Simulation summary

(101) face of α-cristobalite SiO2 carrying 4.9 OCH3 per nm², etch step (*O)3Si(OCH3) + H2O(g) → (*O)3Si(OH) + CH3OH(g) (H2O replacing OCH3), computational cell spanning 1.63 nm² in the surface plane by HSE06-D3(BJ)//r2SCAN+rVV10 with a CCSD(T) cluster correction (remark: not checked against measurements) → reactant adsorption energy (negative if bound) -0.41 eV, reaction energy from separated reactants to separated products 0.20 eV, reaction energy from separated reactants to adsorbed products -0.17 eV, desorption energy E_des of the volatile product 0.37 eV